DFT results

Compound; System; Functional; Remark; Ru 3d5/2 binding energy (referenced to the Fermi level, calibrated to one measured line) [eV]; Ruthenium 3d5/2 core-electron binding energy shift (ΔCEBE) from the same level in the substrate [eV]
bare Ru(0001); "surface Ru atom (bonded to H and 9 Ru; level with the adsorbate-free surface's top heavy atom; one of 2 alike) beside the adsorbed product of the step RuCp2 → C10H9Ru* + H* (RuCp2 dissociates at a C-H bond of a ring), coverage 0.99 per nm²"; RPBE ΔSCF on r2SCAN+rVV10 geometries; "its lab check passed, but had no case like this; the product may have lower forms"; 279.70; -0.30